Simulation summary

| Compound | Symmetry | System | Method | Remark | Result |
|---|---|---|---|---|---|
| CaIrSn | P31m | - | BEEF-vdW | - | electronic DOS in a window of about ±0.4 eV centered on the Fermi energy 0.493 states/eV per atom |
| V15Ru | Pm-3m | neutral C interstitial, 32-atom cell | LDA | - | electronic DOS in a window of about ±0.4 eV centered on the Fermi energy 1.277 states/eV per atom |
| Rh5Sn3 | Cmmm | Ru substituting for Rh (next to 6 Rh and 6 Sn), 1 in 20 | r2SCAN | - | electronic DOS in a window of about ±0.4 eV centered on the Fermi energy 0.539 states/eV per atom |
| orthorhombic ordered Ba0.5Sr0.5Ge | Pmc21 | - | HSE06 | - | electronic DOS in a window of about ±0.4 eV centered on the Fermi energy 0.283 states/eV per atom |
| hexagonal Ta2RuFe3 | P63/mmc | neutral vacancy on the Fe sublattice, 36-atom supercell | r2SCAN+rVV10 | - | electronic DOS in a window of about ±0.4 eV centered on the Fermi energy 0.975 states/eV per atom; spin polarisation in the vicinity of the Fermi level 3.41 %; total spin magnetic moment of the cell 39.26 μ_B; largest local magnetic moment (spin contribution) 2.621 μ_B |
| hexagonal Ba3ZrRu2O9 | P63/mmc | - | PBEsol | - | electronic DOS in a window of about ±0.4 eV centered on the Fermi energy 0.473 states/eV per atom |
| rhombohedral TiMo5Al2 | R-3m | Ga substitutional on Al, site fraction 1/8 | HISS | - | electronic DOS in a window of about ±0.4 eV centered on the Fermi energy 0.838 states/eV per atom |
| V3Co | Pm-3n | Ir substituting for V, 1 in 24 | HSE06 | - | electronic DOS in a window of about ±0.4 eV centered on the Fermi energy 0.594 states/eV per atom |
| rhombohedral SrIrRh2Ga4 | R-3m | neutral antisite Ir on the Ga sublattice (13-fold site), 32-atom supercell | r2SCAN | - | electronic DOS in a window of about ±0.4 eV centered on the Fermi energy 0.497 states/eV per atom |
| monoclinic Mg4LaZn8 | C2/m | - | HSE06 | - | electronic DOS in a window of about ±0.4 eV centered on the Fermi energy 0.240 states/eV per atom |
| tetragonal Sr2Pt3InGe4 | P-4m2 | neutral vacancy on the Sr sublattice, 30-atom supercell | AM05 | - | electronic DOS in a window of about ±0.4 eV centered on the Fermi energy 0.447 states/eV per atom |
| RbO8 | C2/m | neutral O vacancy (3-fold site), 36-atom cell | r2SCAN | doubtful: the average over energy may be far from the value at the Fermi level itself, and can even change the other way | electronic DOS in a window of about ±0.4 eV centered on the Fermi energy 0.383 states/eV per atom |